First-principles data

LAK on r²SCAN geometries gives a Zn atom (bonded to 4 O; 3.83 Å from the defect) at an O vacancy (charge 0; the missing O was bonded to 4 Zn; nearest metals Zn at 1.6 Å, Zn at 1.8 Å, Zn at 1.8 Å, Zn at 2.2 Å and Zn at 2.7 Å) in amorphous InZnO_x (In/Zn = 1/5) (remark: such values missed their lab check; a learned potential made the glass; it may ionize in a larger cell) a quadrupole coupling C_Q of ⁶⁷Zn of 16.5 MHz. LAK on r²SCAN geometries gives a Zn atom (bonded to 3 O; to 4 O without the defect; 1.64 Å from the defect) at an O vacancy (charge 0; the missing O was bonded to 1 In and 2 Zn; nearest metals Zn at 1.6 Å, Zn at 1.6 Å, In at 1.9 Å, Zn at 3.3 Å and Zn at 3.4 Å) in amorphous InZnO_x (In/Zn = 1/2) (remark: such values missed their lab check; a learned potential made the glass) a quadrupole coupling C_Q of ⁶⁷Zn of 19.6 MHz. HSE06 on r²SCAN geometries predicts that a Zn atom (bonded to 5 O at 2.01 to 2.35 Å) in amorphous InZnO_x (In/Zn = 5/1) (quenched, defect-free, sample ID 4) (remark: such values missed their lab check; a learned potential made the glass) has a quadrupole coupling C_Q of ⁶⁷Zn of 28.0 MHz. DFT (r2SCAN) gives a Zn atom (bonded to 4 O at 1.92 to 2.05 Å) in amorphous In-Zn oxide (In:Zn = 1:3) (defect-free, quenched sample 6) (remark: such values missed their lab check; a learned potential made the glass) a quadrupole coupling C_Q of ⁶⁷Zn of -17.2 MHz and a field-gradient asymmetry η of 0.17. DFT (r2SCAN) predicts that a Zn atom (bonded to 4 O; 3.59 Å from the defect) at an O vacancy holding one H (charge -1; as H on metal; the missing O was bonded to 1 Ga and 3 Zn; nearest metals Zn at 1.8 Å, Zn at 1.9 Å, Zn at 1.9 Å, Ga at 2.3 Å and Zn at 3.2 Å) in amorphous GaZnO_x (Ga/Zn = 1/2) (remark: such values missed their lab check; a learned potential made the glass; metals trap two of the electrons, and in HSE06 such forms are almost never as stable as charge +1; the sign means little, as η is near 1) has a quadrupole coupling C_Q of ⁶⁷Zn of -34.8 MHz and a field-gradient asymmetry η of 1. DFT (r2SCAN) gives a Zn atom (bonded to 4 O; 3.81 Å from the defect) at an O vacancy holding one H (charge +1; as H on metal; the missing O was bonded to 3 Ga; nearest metals Ga at 1.9 Å, Ga at 2.4 Å, Ga at 2.8 Å, Zn at 2.9 Å and Zn at 3.4 Å) in amorphous GaZnO_x (Ga/Zn = 1/1) (remark: such values missed their lab check; a learned potential made the glass) a quadrupole coupling C_Q of ⁶⁷Zn of -30.0 MHz and a field-gradient asymmetry η of 0.84. LAK on r²SCAN geometries predicts that a Zn atom (bonded to 4 O; to 5 O without the defect; 2.31 Å from the defect) at an O vacancy (charge +2; the missing O was bonded to 2 In, 1 Ga and 1 Zn; nearest metals In at 2.1 Å, Zn at 2.3 Å, Ga at 2.5 Å, In at 2.7 Å and In at 3.4 Å) in amorphous In-Ga-Zn oxide (In:Ga:Zn = 4:2:3) (remark: such values missed their lab check; a learned potential made the glass) has a quadrupole coupling C_Q of ⁶⁷Zn of 31.5 MHz. HSE06 on r²SCAN geometries gives a Zn atom (bonded to 4 O; 2.46 Å from the defect) at interstitial H (charge -1; as a hydroxyl; nearest metals Zn at 2.5 Å, Zn at 2.5 Å, In at 2.7 Å, Ga at 2.7 Å and Zn at 3.2 Å) in amorphous oxide with a metal composition of In:Ga:Zn = 2:1:3 (remark: such values missed their lab check; a learned potential made the glass; it may ionize in a larger cell; metals trap two of the electrons, and in HSE06 such forms are almost never as stable as charge +1) a quadrupole coupling C_Q of ⁶⁷Zn of 19.3 MHz. LAK on r²SCAN geometries gives a Zn atom (bonded to 4 O; 2.31 Å from the defect) at interstitial H (charge +1; as a hydroxyl; nearest metals Zn at 2.3 Å, In at 2.4 Å, Ga at 2.6 Å, In at 2.6 Å and Ga at 2.8 Å) in amorphous oxide with a metal composition of In:Ga:Zn = 1:2:1 (remark: such values missed their lab check; a learned potential made the glass) a quadrupole coupling C_Q of ⁶⁷Zn of 27.4 MHz. HSE06 on r²SCAN geometries predicts that a Zn atom (bonded to 5 O at 1.98 to 2.10 Å) in amorphous oxide with a metal composition of In:Ga:Zn = 5:1:3 (quenched, defect-free, sample ID 6) (remark: such values missed their lab check; a learned potential made the glass; the sign means little, as η is near 1) has a quadrupole coupling C_Q of ⁶⁷Zn of -12.3 MHz. LAK on r²SCAN geometries gives a Zn atom (bonded to 5 O; 3.57 Å from the defect) at interstitial H (charge -1; as H on metal; nearest metals Zn at 1.6 Å, Ga at 1.9 Å, Ga at 2.7 Å, Zn at 2.7 Å and Zn at 3.6 Å) in amorphous In-Ga-Zn oxide (In:Ga:Zn = 1:3:2) (remark: such values missed their lab check; a learned potential made the glass; usually not the lowest form at this charge) a quadrupole coupling C_Q of ⁶⁷Zn of -11.2 MHz. HSE06 on r²SCAN geometries predicts that a Zn atom (bonded to 4 O; 3.25 Å from the defect) at an O vacancy holding one H (charge +1; as H on metal; the missing O was bonded to 2 Ga and 2 Zn; nearest metals Ga at 2.2 Å, Zn at 2.4 Å, Ga at 2.4 Å, Zn at 2.6 Å and Ga at 3.5 Å) in amorphous GaZnO_x (Ga/Zn = 2/1) (remark: such values missed their lab check; a learned potential made the glass) has a quadrupole coupling C_Q of ⁶⁷Zn of -25.4 MHz. HSE06 on r²SCAN geometries gives a Zn atom (bonded to 4 O; 2.67 Å from the defect) at an O vacancy (charge +2; the missing O was bonded to 1 Ga and 3 Zn; nearest metals Ga at 2.0 Å, Zn at 2.1 Å, Zn at 2.7 Å, Zn at 2.8 Å and Ga at 3.4 Å) in amorphous oxide with a metal composition of In:Ga:Zn = 1:3:6 (remark: such values missed their lab check; a learned potential made the glass) a quadrupole coupling C_Q of ⁶⁷Zn of 32.6 MHz. DFT (r2SCAN) predicts that a Zn atom (bonded to 4 O; 3.31 Å from the defect) at an O vacancy holding two H (charge +2; as one H on metal and a hydroxyl; the missing O was bonded to 4 Zn; nearest metals Zn at 1.9 Å, Zn at 1.9 Å, Zn at 2.0 Å, Zn at 2.0 Å and Ga at 3.6 Å) in amorphous oxide with a metal composition of In:Ga:Zn = 5:1:6 (remark: such values missed their lab check; a learned potential made the glass) has a quadrupole coupling C_Q of ⁶⁷Zn of 22.5 MHz and a field-gradient asymmetry η of 0.35. DFT (r2SCAN) predicts that a Zn atom (bonded to 4 O at 1.91 to 2.28 Å) in amorphous GaZnO_x (Ga/Zn = 1/5) (quenched, defect-free, sample ID 6) (remark: such values missed their lab check; a learned potential made the glass) has a quadrupole coupling C_Q of ⁶⁷Zn of 29.8 MHz and a field-gradient asymmetry η of 0.44. HSE06 on r²SCAN geometries predicts that a Zn atom (bonded to 4 O; 3.19 Å from the defect) at interstitial H (charge -1; as H on metal; nearest metals Ga at 1.7 Å, In at 1.9 Å, In at 2.3 Å, Zn at 3.2 Å and Ga at 3.5 Å) in amorphous oxide with a metal composition of In:Ga:Zn = 3:1:2 (remark: such values missed their lab check; a learned potential made the glass; usually not the lowest form at this charge) has a quadrupole coupling C_Q of ⁶⁷Zn of 17.2 MHz. LAK on r²SCAN geometries gives a Zn atom (bonded to 5 O; 3.09 Å from the defect) at an O vacancy (charge 0; the missing O was bonded to 2 Ga; nearest metals Ga at 1.7 Å, Ga at 1.7 Å, Zn at 2.7 Å, Ga at 2.9 Å and Zn at 3.1 Å) in amorphous oxide with a metal composition of In:Ga:Zn = 1:4:1 (remark: such values missed their lab check; a learned potential made the glass; the sign means little, as η is near 1) a quadrupole coupling C_Q of ⁶⁷Zn of -9.2 MHz. DFT (r2SCAN) gives a Zn atom (bonded to 4 O; 2.97 Å from the defect) at an O vacancy (charge +2; the missing O was bonded to 2 In and 1 Ga; nearest metals In at 1.7 Å, Ga at 2.1 Å, In at 2.5 Å, Ga at 2.8 Å and Zn at 3.0 Å) in amorphous oxide with a metal composition of In:Ga:Zn = 2:3:1 (remark: such values missed their lab check; a learned potential made the glass; includes a lasting rearrangement of the glass) a quadrupole coupling C_Q of ⁶⁷Zn of 28.1 MHz and a field-gradient asymmetry η of 0.64. LAK on r²SCAN geometries gives a Zn atom (bonded to 4 O; 3.93 Å from the defect) at interstitial H (charge -1; as a hydroxyl; nearest metals Zn at 2.5 Å, In at 2.6 Å, In at 2.8 Å, Zn at 2.8 Å and In at 3.5 Å) in amorphous In-Zn oxide (In:Zn = 1:1) (remark: such values missed their lab check; a learned potential made the glass; it may ionize in a larger cell; metals trap two of the electrons, and in HSE06 such forms are almost never as stable as charge +1; includes a lasting rearrangement of the glass) a quadrupole coupling C_Q of ⁶⁷Zn of 21.0 MHz. LAK on r²SCAN geometries predicts that a Zn atom (bonded to 3 O; to 4 O without the defect; 2.49 Å from the defect) at an O vacancy (charge 0; the missing O was bonded to 3 In and 1 Zn; nearest metals In at 1.9 Å, In at 2.2 Å, Zn at 2.5 Å, In at 2.6 Å and Ga at 3.2 Å) in amorphous oxide with a metal composition of In:Ga:Zn = 4:1:1 (remark: such values missed their lab check; a learned potential made the glass) has a quadrupole coupling C_Q of ⁶⁷Zn of 54.6 MHz. DFT (r2SCAN) predicts that a Zn atom (bonded to 4 O; 3.79 Å from the defect) at an O vacancy (charge +2; the missing O was bonded to 2 Ga and 1 Zn; nearest metals Ga at 1.6 Å, Ga at 2.4 Å, Zn at 2.8 Å, Ga at 3.4 Å and Ga at 3.6 Å) in amorphous GaZnO_x (Ga/Zn = 5/1) (remark: such values missed their lab check; a learned potential made the glass) has a quadrupole coupling C_Q of ⁶⁷Zn of 11.0 MHz and a field-gradient asymmetry η of 0.71. HSE06 on r²SCAN geometries predicts that a Zn atom (bonded to 4 O; 2.52 Å from the defect) at an O vacancy with one H 2.9 Å away (charge -1; as H on metal; the missing O was bonded to 2 In, 1 Ga and 1 Zn; the metals nearest to the vacant site are Ga at 1.6 Å, In at 1.9 Å, Zn at 2.3 Å, In at 2.3 Å and Zn at 3.0 Å) in amorphous oxide with a metal composition of In:Ga:Zn = 2:1:1 (remark: such values missed their lab check; a learned potential made the glass; it may ionize in a larger cell; metals trap two of the electrons, and in HSE06 such forms are almost never as stable as charge +1) has a quadrupole coupling C_Q of ⁶⁷Zn of 23.1 MHz. LAK on r²SCAN geometries predicts that a Zn atom (bonded to 5 O; 2.41 Å from the defect) at interstitial H (charge +1; as a hydroxyl; nearest metals Zn at 2.4 Å, Zn at 2.4 Å, Zn at 2.4 Å, Zn at 2.6 Å and In at 2.7 Å) in amorphous oxide with a metal composition of In:Ga:Zn = 1:1:4 (remark: such values missed their lab check; a learned potential made the glass; includes a lasting rearrangement of the glass) has a quadrupole coupling C_Q of ⁶⁷Zn of 14.5 MHz. LAK on r²SCAN geometries gives a Zn atom (bonded to 3 O; 3.61 Å from the defect) at an O vacancy with one H 4.3 Å away (charge +1; as H on metal; the missing O was bonded to 2 In and 1 Ga; the metals nearest to the vacant site are Ga at 1.9 Å, In at 2.4 Å, In at 2.9 Å, Zn at 3.3 Å and Zn at 4.0 Å) in amorphous InGaZnO4 of low density (4.75 g/cm³) (remark: such values missed their lab check; a learned potential made the glass) a quadrupole coupling C_Q of ⁶⁷Zn of 49.2 MHz.